First-principles data

Compound  Symmetry  Case  measured  Functional  Result
rock-salt InAs  Fm-3m  -  InAs (F-43m): shear modulus = 30.5 GPa (isotropic average), Young's modulus = 76 GPa (polycrystal)  SevenNet-l3i5 (machine-learned potential)  Hill shear modulus 21.51 GPa; Hill-averaged Young's modulus 57.43 GPa; c11 103.1 GPa; c12 35.46 GPa; c44 15.76 GPa
ZnMgSe₂  R3m, no. 160  at 4.5 GPa  -  PBE0@PBE  calculated Eg^dir 3.657 eV
NaGaS2  I-42d  -  -  PBEsol  calculated band gap 2.61 eV
AlGa₂As₃  I-4m2, no. 119  -  -  GFN1-xTB (tight binding)  atomic volume 23.2 A^3/atom